Task: estimate the DFT (PBEsol) result for Mg2ZnAl3Sb3Te3 [No. 8].
Answer: density 4.295 g/cm³, mean distance to the nearest neighbour 2.674 Å, lattice constant a 7.615 Å, lattice constant b 13.20 Å, lattice constant c 7.686 Å and β of the conventional cell 109.3 °

Q: What does HSE06 hybrid DFT give for Mg2SeS [No. 115]?
A: The density is 2.720 g/cm³, the mean distance to the nearest neighbour is 2.490 Å, the mean distance from Se to its 4 nearest neighbours is 2.554 Å and the mean distance from S to its 4 nearest neighbours is 2.468 Å.

Task: estimate the r2SCAN meta-GGA result for MgScTi4Co6 [I4/mmm].
Answer: density 6.197 g/cm³, mean distance to the nearest neighbour 2.550 Å, lattice constant a 4.239 Å, lattice constant c 18.32 Å, mean distance from Sc to its 14 nearest neighbours 2.864 Å and mean distance from Mg to its 14 nearest neighbours 2.855 Å

Task: estimate the HSE06 hybrid DFT result for Sr2ZnHgO4 [No. 10].
Answer: density 5.278 g/cm³, mean distance to the nearest neighbour 2.021 Å, mean distance from Zn to its 2 nearest neighbours 1.766 Å and mean distance from Hg to its 2 nearest neighbours 1.962 Å

Q: What does r2SCAN meta-GGA give for ZrNbV4Ir2 [No. 6]?
A: The density is 10.59 g/cm³, the mean distance to the nearest neighbour is 2.511 Å, the lattice constant a is 4.946 Å, the lattice constant b is 4.936 Å, the lattice constant c is 4.959 Å and the β of the conventional cell is 90.00 °.

Q: What does DFT (PBEsol) give for RuCu8 [No. 12]?
A: The density is 9.671 g/cm³, the mean distance to the nearest neighbour is 2.513 Å and the mean distance from Ru to its 12 nearest neighbours is 2.561 Å.

Q: What does r2SCAN meta-GGA give for AlInV2O8 [No. 12]?
A: The density is 4.241 g/cm³, the mean distance to the nearest neighbour is 1.760 Å, the lattice constant a is 8.279 Å, the lattice constant b is 5.598 Å, the lattice constant c is 6.280 Å and the β of the conventional cell is 90.11 °.

Task: estimate the r2SCAN meta-GGA result for GaAlInN3 [No. 9].
Answer: density 5.707 g/cm³, mean distance to the nearest neighbour 1.940 Å, lattice constant a 5.656 Å, lattice constant b 9.811 Å, lattice constant c 5.656 Å and β of the conventional cell 109.9 °

Task: estimate the r2SCAN meta-GGA result for CuAg3O4 [No. 69].
Answer: density 6.894 g/cm³, mean distance to the nearest neighbour 1.978 Å, lattice constant a 6.041 Å, lattice constant b 6.641 Å, lattice constant c 10.83 Å and mean distance from Ag to its 4 nearest neighbours 2.163 Å

Q: What does r2SCAN meta-GGA give for Hf5TiCuTe2 [No. 38]?
A: The density is 11.48 g/cm³, the mean distance to the nearest neighbour is 2.777 Å, the lattice constant a is 3.728 Å, the lattice constant b is 12.98 Å, the lattice constant c is 7.528 Å and the mean distance from Hf to its 11 nearest neighbours is 3.076 Å.

Q: What does r2SCAN meta-GGA give for In2Pd4SnSbBi2 [No. 8]?
A: The density is 9.623 g/cm³, the mean distance to the nearest neighbour is 2.736 Å, the lattice constant a is 13.59 Å, the lattice constant b is 4.381 Å, the lattice constant c is 9.900 Å and the β of the conventional cell is 129.7 °.

Task: estimate the rev-vdW-DF2 result for TlAgAlF5 [No. 44].
Answer: density 4.922 g/cm³, mean distance to the nearest neighbour 1.967 Å, mean distance from Tl to its 4 nearest neighbours 2.661 Å and mean distance from Ag to its 4 nearest neighbours 2.447 Å